the reaction Ru(EtCp)(dmpd)* + O* → Ru(CH3C(CH)CHC(CH2)CH3)(EtCp)* + OH* on Ru(0001), dmpd: 2,4-dimethylpentadienyl | harmonic transition-state theory on r2SCAN+rVV10//rev-vdW-DF2 (remark: the same calculation in rev-vdW-DF2 missed its lab check on barriers; an adsorbed state has a lower form, perhaps behind a barrier) | log10 of the forward rate constant in s⁻¹ (200 °C, per site at unit coverages) 1.8 | log10 of the forward rate constant in s⁻¹ (300 °C, per site at unit coverages) 3.8 | log10 of the forward rate constant in s⁻¹ (400 °C, per site at unit coverages) 5.2
H-transfer step from adsorbed CH3CH(CH2)OH to the Mo(110) surface, CH3CH(CH2)OH* → CH3C(CH2)OH* + H* | harmonic transition-state theory on r2SCAN+rVV10//rev-vdW-DF2 (remark: the same calculation in rev-vdW-DF2 missed its lab check on barriers) | log10 of the forward rate constant in s⁻¹ (200 °C) 11.5 | log10 of the forward rate constant in s⁻¹ (300 °C) 11.7 | log10 of the forward rate constant in s⁻¹ (400 °C) 11.9 | log10 of the backward rate constant in s⁻¹ (300 °C, per site at unit coverages) 5.6